InGaZnO$_4$ (amorphous, quench rate = 3 K/ps), hydroxyl's O at interstitial H (charge +1) / DFT-r2SCAN (remark: such values missed their lab check; a learned potential made the glass; some sites include a lasting rearrangement of the glass) / size of the quadrupole coupling C_Q of ¹⁷O (mean over the 4 sites where it's bonded to 1 In and 1 Ga): 5.38 MHz